Formula; Space group; Case; Theory; Remark; Result
ordered Ge₀.₈₇₅Si₀.₁₂₅; Cm, no. 8; +2.25% uniaxial deformation along [100]; rSCAN; -; "strain energy 5.229 meV/atom; longitudinal stress in uniaxial tension (+) or compression (−) 3.318 GPa"
Cs₂Rb₂HgSb₂; R3̄m, no. 166; -; PET-MAD-S 1.6 (machine-learned potential); -; wavenumber of the lowest-lying optical phonon at the Brillouin zone centre (negative if imaginary) 15.16 1/cm
BaMoAsO6; P-31m; -; PBEsol; -; formation energy -2.06 eV per atom
Ti₃Fe₄Sn; P4/mmm, no. 123; -; r2SCAN; -; "reflectivity R(λ = 589 nm) 56.12 %; refractive index at 193 nm 1.236"
FePtAl₂; P4/mmm, no. 123; -; PBEsol+SOC; -; calculated bandgap 0.00 eV
CdMnSe₂; R3m, no. 160; -; r2SCAN; not the ground state; mean atomic volume 27.3 Å3/atom
TaCo₃Si₅; Imm2, no. 44; -; MACE-MPA-0 (machine-learned potential); -; mean atomic volume 13.9 Å3/atom
Sn₂BiNbO₆; R3, no. 146; +4.5% uniaxial deformation along [112̄0]; GW (G₀W₀@r2SCAN); -; calculated bandgap 3.03 eV
Pd₂AgSb; P4/mmm, no. 123; -; MACE-MPA-0 (machine-learned potential); -; "elastic constant C44 37.52 GPa; Voigt-Reuss-Hill Poisson ratio ν_VRH 0.407; longitudinal wave velocity of the polycrystalline aggregate 3.650 km s⁻¹; transverse acoustic velocity vT in polycrystalline form 1.447 km s⁻¹; elastic Debye temperature θD 187.6 K"
C4Te6; P21/c; -; rVV10; -; "cell parameter a 6.552 Å; cell length b 7.582 Å; unit cell dimension c 11.43 Å; ρ 4.938 g/cm³; mean nearest-neighbor separation 1.936 Å; β (conventional cell) 105.4 °"
ZnAg₂C₂O₆; P3̄, no. 147; -; r2SCAN+rVV10; -; mean atomic volume 11.7 Å3/atom
V3Ir3Ge2Si; P-62m; on the lattice of Nb3Ir3Ge2Si; r2SCAN; -; "density of states N(E) averaged over approximately EF ± 0.2 eV 0.345 states/eV per atom; spin polarisation near the Fermi level 5.67 %; largest single-site spin moment (m_max) 1.888 Bohr magnetons"
BaCaPb; P4/nmm, no. 129; -; N12; -; "elastic constant C44 9.57 GPa; Voigt-Reuss-Hill Poisson ratio ν_VRH 0.264; longitudinal wave velocity of the polycrystalline aggregate 2.730 km s⁻¹; transverse acoustic velocity vT in polycrystalline form 1.546 km s⁻¹; elastic Debye temperature θD 150.1 K"
In₃As₂Sb; Immm, no. 71; -; LDA; -; formation energy -0.04 eV per atom
RbKNaSb; P6₃mc, no. 186; -; PET-MAD-S 1.6+D3(BJ) (machine-learned potential); -; bulk modulus B 14 GPa
C₂N₄O₄Se₃; C2/c, no. 15; -; rVV10; doubtful; CBM effective mass 1.91 mₑ
Ba₂ZnO₃; Immm, no. 71; uniaxially strained by +2% along [100], zero transverse strain; GLLB-SC; -; calculated bandgap 2.85 eV
AgSeO₂F; P2₁/m, no. 11; -; M06-SX; -; calculated direct band gap 4.506 eV
CaTlO₆I; P312, no. 149; -; HSEsol; -; calculated bandgap 3.26 eV
Ca₂FePbO₆; I4/m, no. 87; -; CHGNet 0.3.0 (machine-learned potential); not the ground state; wavenumber of the lowest-lying optical phonon at the Brillouin zone centre (negative if imaginary) -160.3 1/cm
Li₄Zn₃; P6/mmm, no. 191; -; PET-OMAD-S (machine-learned potential); -; "GH 18.24 GPa; modulus of elasticity (Hill average) 46.92 GPa; energy per atom referenced to the I4/mmm structure -40.94 meV/atom; Voigt-Reuss-Hill Poisson ratio ν_VRH 0.286"
Fe₇Co₂; P3̄m1, no. 164; ε_biax = +0.5% in the (0001) plane; EAM (force field); -; "strain energy 0.689 meV/atom; direction-averaged in-plane stress σip (positive for tension) 1.890 GPa"
Sc₂FeZn₄Ge₂; I4/mmm, no. 139; antiferromagnetic order between adjacent (001) planes; PBEsol; -; net spin moment 0.00 μB/atom
RuPt; Pmma, no. 51; -; HSE06; -; density of states N(E) averaged over approximately EF ± 0.4 eV 1.073 states/eV per atom